Computed values

At the HSE06 level, V_Ga near the HfO2/GaAs(110) interface (3.3 Å into the GaAs from interface 2, the lower (110) face of GaAs against HfO2, at a site bonded to 4 As) (remark: one site in one model; a metastable level; a broken-symmetry spin state; this method missed its lab check) shows a vertical charge transition level above the GaAs VBM (charge -1 → -2) of 0.66 eV, an ionic relaxation energy in charge state -2 after a vertical transition from charge state -1 of 0.33 eV, a vertical charge transition level above the GaAs VBM (charge -2 → -1) of 0.15 eV, an ionic relaxation energy in charge state -1 after a vertical transition from charge state -2 of 0.18 eV and a total mass-weighted displacement, -1/-2 of 4.8 amu^½ Å.